[r2SCAN meta-GGA] ScAg3Zn2 (P63/mmc), Zr substituting for Sc, 1 in 6: a-axis length = 4.503 Å, c-axis lattice parameter = 11.76 Å, average distance from the dopant site to its 14 nearest neighbors = 3.005 Å, relative change in volume per atom = 0.106 %
[TASK] Cr5Fe3 (Cmmm, No. 65): DOS near EF (about ±0.2 eV) = 0.617 states/eV per atom, spin polarization near EF = 7.24 %, maximum site-projected spin moment = 2.804 Bohr magnetons